Calculated properties

Crystal & Symmetry & Method & Result \\
\hline
AuRuY$_4$ & #15 & r2SCAN & Au quadrupolar coupling constant C$_Q$ (absolute value) 195 MHz; highest NQR transition frequency for Au 110 MHz \\
ScAuBaTe$_2$Se & #63 & r2SCAN+rVV10 & Au quadrupolar coupling constant C$_Q$ (absolute value) 41.9 MHz; highest NQR transition frequency for Au 21.4 MHz \\
Au$_2$SrP$_4$ & #70 & r2SCAN & Au quadrupolar coupling constant C$_Q$ (absolute value) 1003 MHz; highest NQR transition frequency for Au 502 MHz \\
Zn$_2$Ir$_2$SrB & #123 & r2SCAN & Ir quadrupolar coupling constant C$_Q$ (absolute value) 470 MHz; highest NQR transition frequency for Ir 245 MHz \\
TaIrCu & Imm2 & r2SCAN & Ir quadrupolar coupling constant C$_Q$ (absolute value) 254 MHz; highest NQR transition frequency for Ir 136 MHz; electric field gradient asymmetry η at the copper nucleus 0.07 \\
Ir$_2$CaK$_3$O$_9$ & #194 & r2SCAN & Ir quadrupolar coupling constant C$_Q$ (absolute value) 162 MHz; highest NQR transition frequency for Ir 80.9 MHz \\
In$_2$AuNa$_3$ & #227 & r2SCAN & Au quadrupolar coupling constant C$_Q$ (absolute value) 245 MHz; highest NQR transition frequency for Au 122 MHz \\
Ga$_2$CuIr$_4$Ni & #123 & r2SCAN & Ir quadrupolar coupling constant C$_Q$ (absolute value) 70.3 MHz; highest NQR transition frequency for Ir 37.0 MHz \\
Mg5Pd2Au & Pbam & r2SCAN & Au quadrupolar coupling constant C$_Q$ (absolute value) 28.7 MHz; highest NQR transition frequency for Au 14.6 MHz \\
BiBaO$_3$ & #148 & r2SCAN & Bi quadrupolar coupling constant C$_Q$ (absolute value) 70.1 MHz; highest NQR transition frequency for Bi 11.7 MHz \\
ZnAuTe2 & I-42d & r2SCAN+rVV10 & Au quadrupolar coupling constant C$_Q$ (absolute value) 28.4 MHz; highest NQR transition frequency for Au 14.2 MHz \\
ZnHgRbF$_6$ & #12 & r2SCAN & Hg quadrupolar coupling constant C$_Q$ (absolute value) 80.8 MHz; highest NQR transition frequency for Hg 45.9 MHz \\